First-principles data

At the DFT-LDA level, HfTiTaN3 [P3m1, no. 156] shows an a-axis length of 3.064 angstrom, a c-axis lattice parameter of 7.511 angstrom, a ρ of 12.21 g/cc and a mean nearest-neighbour (NN) spacing of 2.152 angstrom.

Experimentally, unstrained GaP (F-43m) has an electronic permittivity of 9.036 (300 K) and a refractive index of 3.3 (at 1-2 THz). At the r²SCAN+D3(BJ)-ATM level, wurtzite GaP [P63mc, no. 186] (under biaxial strain of +1.5% in the (0001) plane) shows a lowest Γ-point phonon frequency excluding acoustic modes (imaginary reported as negative) of 81.26 cm-1, a relative permittivity ε_r (electronic contribution, averaged over directions) of 9.251 and a polarization-averaged long-wavelength refractive index of 3.042.

At the SevenNet-l3i5 (machine-learned potential) level, Bi4PO4I [C2/m, no. 12] ((010) in-plane biaxial strain of +2%, no out-of-plane cell relaxation) shows an energy relative to the unstrained structure of 4.854 meV/atom and an average in-plane stress (σ_xx + σ_yy)/2 (tensile > 0) of 1.767 GPa.

At the DFT (PBEsol) level, SrZnSeTe [R3m, no. 160] shows an electron band mass of 0.28 m₀.

At the DFT (PBE) level, GaAlNAs [P3m1, no. 156] (under biaxial strain of -1.6% in the (0001) plane) shows a DOS within ~0.2 eV of E_F of 0.140 states/eV per atom.

At the DFT (PBE) level, Cu2Ni3Sn2 [Cm, no. 8] (under biaxial strain of +2.4% in the (100) plane) shows an a-axis length of 10.50 angstrom, a length of lattice vector b of 4.062 angstrom, a c-axis lattice parameter of 5.403 angstrom, a ρ of 8.293 g/cc, a mean nearest-neighbour (NN) spacing of 2.426 angstrom and a minimum distance from Sn to its nearest neighbors of 2.536 angstrom.

According to HSE06@PBE, Mg4GeSiO8 [P3m1, no. 156] (+0.8% uniaxial strain parallel to [0001]) has a computed band-gap energy of 5.9 eV.

At the DFT (r2SCAN) level, TaWRu6 [P4/mmm, no. 123] shows an enthalpy of formation of -0.1 eV/atom.

At the PET-MAD-S 1.6 (machine-learned potential) level, NaSb [P4/mmm, no. 123] (in the NaBi lattice) (remark: without LO-TO splitting) shows a highest phonon wavenumber at q = 0 (without LO–TO splitting) of 157 cm-1.

According to DFT (r2SCAN), Nb4V2C3 [C2/m, no. 12] has an a-axis length of 15.87 angstrom, a length of lattice vector b of 3.058 angstrom, a c-axis lattice parameter of 4.864 angstrom, a ρ of 7.171 g/cc, a mean nearest-neighbour (NN) spacing of 2.120 angstrom and an angle between the a and c axes of the conventional cell of 90.83 deg.

According to DFT (PBE), NaAuO [Cmme, no. 67] has an electron band mass of 0.89 m₀.

At the DFT (PBEsol) level, TiGe2 [Immm, no. 71] shows an enthalpy of formation of -0.4 eV/atom.

According to PBE+D3(BJ), CuSnO2 [P4mm, no. 99] (in the CdSnO2 lattice) has a DOS within ~0.2 eV of E_F of 0.531 states/eV per atom and a mean magnitude of the group velocity on the Fermi surface of 2.691 10⁵ m/s.

At the DFT (PBEsol) level, K3Br2I [I4/mmm, no. 139] shows an electron band mass of 0.36 m₀.

At the PET-OMAD-S (machine-learned potential) level, MgZnO2 [P3m1, no. 156] (ordering with P3m1 symmetry, 12% of pairs unlike) shows a V/N of 12 A^3/atom.

According to DFT (PBE), BaSrRuO4 [I4mm, no. 107] (under biaxial strain of -3% in the (001) plane) has a V/N of 14 A^3/atom.

According to DFT (PBEsol), AuCu5Sn6 [C2/m, no. 12] (+0.5% uniaxial strain parallel to [100]) has an a-axis length of 21.72 angstrom, a length of lattice vector b of 4.138 angstrom, a c-axis lattice parameter of 5.095 angstrom, a ρ of 8.897 g/cc, a mean nearest-neighbour (NN) spacing of 2.612 angstrom and a minimum distance from Au to its nearest neighbors of 2.548 angstrom.

At the PBE+D3 level, BaSnO2 [P4mm] (-2.25% biaxial strain in the (001) plane, other dimensions held) shows a computed band-gap energy of 1.0 eV.

At the DFT (PBE) level, LaReFeSi2 [Imma, no. 74] shows a largest local magnetic moment (spin contribution) of 0.330 Bohr magnetons.

According to r²SCAN+rVV10, WVS2Te2 [P3m1, no. 156] (under biaxial strain of +4.5% in the (0001) plane) has a magnetization M of 0.2 μB per atom.

At the DFT-LDA level, HfNF [F-43m] (remark: doubtful) shows a directionally averaged hole effective mass (harmonic mean) of 1.280 m₀.

At the DFT (PBEsol) level, HfZr2WC4 [Cm] (+0.5% uniaxial strain along [001]) shows a DOS within ~0.2 eV of E_F of 0.296 states/eV per atom, an energy relative to the unstrained structure of 0.372 meV/atom and a uniaxial stress (tension positive) of 2.264 GPa.

At the hybrid DFT (HSE06) level, Mg5Se4Te [I-4m2] shows a computed band-gap energy of 2.7 eV.

According to DFT (PBE), BeMg3Hg3S7 [R3m] has a computed band-gap energy of 0.7 eV.

At the PET-OMat-S (machine-learned potential) level, Y2Ag5Al [R-3m, no. 166] shows a lowest Γ-point phonon frequency excluding acoustic modes (imaginary reported as negative) of 34.29 cm-1.

At the MACE-MPA-0+D3(BJ) (machine-learned potential) level, Al4P3As [Amm2] (on the lattice of Ga4P3As) shows a G_H of 41.68 GPa, a polycrystalline Young's modulus (Hill) of 109.4 GPa, a Poisson's ratio ν_H in the Hill approximation of 0.312, a longitudinal acoustic velocity (polycrystalline average) of 7.458 km s⁻¹, a v_t (polycrystal) of 3.898 km s⁻¹ and a Debye temperature derived from elastic moduli of 471.6 K.

According to PBE+U, Cs3Mn2VO6 [P-1, no. 2] has a V/N of 20 A^3/atom.

At the DFT (PBE) level, Zr2Ta3C2N3 [I4mm] shows a DOS within ~0.2 eV of E_F of 0.338 states/eV per atom.

According to DFT (r2SCAN), YTaAg3Ga3 [P-4m2, no. 115] (under biaxial strain of +0.5% in the (110) plane) has a relative change in the (110) interplanar spacing of -0.475 %.

At the hybrid DFT (HSE06) level, InGa2As2Sb [I-4m2, no. 119] shows a computed minimum direct band gap of 0.530 eV.

At the DFT (r2SCAN) level, CdScInO4 [R3m, no. 160] (+3% strain along the [0001] axis, no transverse cell relaxation) shows a computed minimum direct band gap of 1.507 eV.

At the PET-OMAD-S (machine-learned potential) level, Al2NAs [P-4m2, no. 115] shows an enthalpy of formation of -0.6 eV/atom.